DFT results

DFT-HSE06 predicts that a thin film exposing the (010) face of ordered Hg0.75Zn0.25S (thickness t ≈ 8 Å (ordered-cell indices)) has an electron affinity of 4.33 eV. HSE06+D3(BJ) gives HfS6Se2Zr3 (space group Cm) a theoretical widest gap near the Fermi level of 1.052 eV and a theoretical gap between filled and empty levels of 1.052 eV. vdW-DF-cx predicts that a Ti_Hf center in AlC2HfTa2 (space group P63/mmc) (25% Ti-doped) has a density of states within about 0.4 eV of the Fermi level of 0.280 states/eV per atom. rSCAN gives a neutral Ga_In center in GaIn3Mg2O8 (space group R-3m) (56-atom cell, μi = μi(pure element)) (remark: doubtful: it includes the strain energy of another functional's geometry) a formation energy of -0.74 eV. DFT-PBEsol predicts that a thin film exposing the (100) face of CoIr2Zn (t ≈ 9 Å, outermost Co atoms replaced with Mn) (remark: doubtful) has a density of states within about 0.2 eV of the Fermi level of 0.974 states/eV per atom, a spin polarisation near the Fermi level of 11.26 % and a largest spin moment on one atom of 3.600 μB. r2SCAN+rVV10 predicts that CoPSe (space group P21/c) has a formation energy of -0.51 eV/atom. DFT-r2SCAN gives BiCuMg14 (space group P-6m2) a density of states within about 0.4 eV of the Fermi level of 0.358 states/eV per atom. DFT-r2SCAN predicts that Ni substituting for Al (site 1 of 3) in MnAl6 (space group Cmcm) (1 in 24) has a density of states within about 0.4 eV of the Fermi level of 0.441 states/eV per atom. DFT-HSE06 predicts that Co2YZn (space group R3m) (remark: doubtful: it includes the strain energy of another functional's geometry) has a formation energy of -0.17 eV/atom. r2SCAN+rVV10 predicts that a Sr_Sc center in CaCuS3Sc (space group Cmcm) (site fraction 1/6) has a substitution energy of 1.71 eV. HISS predicts that CuGePS (11-20) (space group R3m) (9.3 Å thick film) (remark: doubtful: it includes the strain energy of another functional's geometry) has a surface energy of 0.72 J/m2. PET-OMat-S (machine-learned potential) predicts that CoGe2Hf (space group P4/nmm) has a shear modulus (Hill average) of 76.23 GPa, a Young's modulus (Hill average) of 191.6 GPa, an elastic constant C11 of 214.1 GPa, an elastic constant C12 of 83.16 GPa, an elastic constant C13 of 100.9 GPa and an elastic constant C33 of 184.2 GPa. DFT-PBEsol predicts that CdSe5Sn4 (1 0 0) (space group I4/m) (4.7 Å thick film) has a surface energy of 0.38 J/m2. HISS predicts that a neutral La-on-Rh antisite in LaRhSiN (space group P4/nmm) (32-atom cell) has a density of states within about 0.4 eV of the Fermi level of 0.237 states/eV per atom. rev-vdW-DF2 predicts that Sn4SeS3 (space group Cm) has a density of 5.396 g/cm³, a mean distance to the nearest neighbour of 2.662 Å, a lattice constant a of 8.441 Å, a lattice constant b of 8.236 Å, a lattice constant c of 6.220 Å and a β of the conventional cell of 112.3 °. DFT-r2SCAN gives As4CdGe2Zn (space group I-4) an elastic constant C44 of 49.13 GPa, a Poisson's ratio (Hill average) of 0.264, a longitudinal speed of sound in a polycrystal of 4.621 km/s, a transverse speed of sound in a polycrystal of 2.616 km/s and an elastic Debye temperature of 301.0 K. rVV10 predicts that Nb substituting for W (site 1 of 3) in TaW3S5Se3 (space group P3m1) (1 in 9) has a density of states within about 0.4 eV of the Fermi level of 0.289 states/eV per atom. DFT-HSE06 predicts that Ga2SeSi (space group I-42d) has an elastic constant C44 of 47.12 GPa, a Poisson's ratio (Hill average) of 0.249, a longitudinal speed of sound in a polycrystal of 5.063 km/s, a transverse speed of sound in a polycrystal of 2.927 km/s and an elastic Debye temperature of 339.4 K. DFT (LDA) gives a neutral Br_Pb center (site 1 of 2) in Br6CsNaPb2 (space group R3) (40 atoms per supercell) a theoretical widest gap near the Fermi level of 1.685 eV and a theoretical gap between filled and empty levels of 0.000 eV. DFT-PBEsol gives CaZnSbH (space group R-3m) a lowest optical phonon at the zone centre (negative if imaginary) of 61.38 cm⁻¹. r2SCAN-L gives a S_Se center (3-fold site) in Co4InSe8 (space group I-4m2) (site fraction 1/16) a substitution energy of -0.12 eV. CAM-B3LYP gives AgAlS4Zn2 (space group I-42m) a theoretical band gap of 5.81 eV. DFT-PBEsol predicts that Tl2HgBr4 (space group C2/m) has a theoretical band gap of 1.65 eV. DFT-PBEsol predicts that Ag2InSSe2 (0 1 0) (space group Cc) (6.2 Å thick film) has a surface energy of 0.43 J/m2. DFT-r2SCAN predicts that a neutral N_i center in C4MoNb6Ta (space group P3m1) (48 atoms per supercell) has a largest shift of a host atom of 0.142 Å. DFT-PBEsol gives ordered K2.5Na0.5P (space group P3m1) a volume of 32.8 Å³/atom. mBEEF predicts that CoFe3Mn (1 1 0) (space group Imm2) (4.0 Å thick film) has a density of states within about 0.2 eV of the Fermi level of 0.976 states/eV per atom, a spin polarisation near the Fermi level of -67.58 % and a largest spin moment on one atom of 3.584 μB. SG4 predicts that a neutral Zn_Sb center (site 2 of 3) in Sb4Y2Zn (space group P-4m2) (28-atom cell, μi = μi(pure element)) (remark: doubtful: it includes the strain energy of another functional's geometry) has a formation energy of 0.80 eV. r2SCAN+D3(BJ) predicts that an atomically thin sheet of AlAsSSi (space group P3m1) (layer number N = 1) has a cleavage energy of 0.27 J/m2. PET-MAD-S 1.6 (machine-learned potential) predicts that AgCuIn2S4 (space group I-42m) has a volume of 22.8 Å³/atom. MACE-MPA-0 (machine-learned potential) gives Cu7Pd3 (space group C2/m) a formation energy of -0.11 eV/atom. PET-OMat-S (machine-learned potential) gives Pb4S4Se3Sn4Te (space group Cm) a highest zone-centre vibration of the computed cell of 213.6 cm⁻¹.